Computed values

According to DFT (r2SCAN), the (110) surface of HfPdAgAl (F-43m) (13.6 Å film) has an electronic density of states near the Fermi level (within about 0.2 eV) of 0.522 states/eV per atom.

According to HISS, a neutral Mo vacancy in TiMoNi2Al4 (Pmm2) (32-atom cell) has an electronic density of states near the Fermi level (within about 0.4 eV) of 0.300 states/eV per atom, a spin polarization around the Fermi energy of 12.47 %, a total magnetic moment per cell of 4.939 μB and a highest spin moment of any atom of 0.513 μB.

At the SOGGA11 level, a neutral hafnium interstitial in hexagonal HfTe (P-6m2) (supercell size: 36 atoms, chemical potential limit: Te-rich) (remark: doubtful: it includes the strain energy of another functional's geometry) shows an E_f of 7.9 eV.

According to DFT (PBEsol), Ti5Ge3O (P63/mcm) has an electronic density of states near the Fermi level (within about 0.4 eV) of 0.567 states/eV per atom.

According to DFT (r2SCAN), platinum-site palladium in trigonal Pt2In3 (P-3m1) (1-in-18 replacement) has an energy of substitution of 0.1 eV.

According to rev-vdW-DF2, Fe2NiGa (F-43m) has an electronic density of states near the Fermi level (within about 0.4 eV) of 0.708 states/eV per atom, a spin polarization around the Fermi energy of -26.40 % and a highest spin moment of any atom of 2.553 μB.

According to DFT (r2SCAN), the (010) surface of LaMoO4 (C2/c) (5.7 Å film) has a specific surface energy of 0.9 J m⁻².

At the OFR2 level, tetragonal AuCu2Zn (I-4m2) shows an electronic density of states near the Fermi level (within about 0.2 eV) of 0.294 states/eV per atom and an average electron speed at the Fermi level of 11.13 10⁵ m/s.